First-principles data

crystal  symmetry  method  shear modulus [GPa]  elastic modulus (E) [GPa]
RuScSr2O6  #12  r2SCAN  68  179
PbAuEu2  #123  r2SCAN  23  59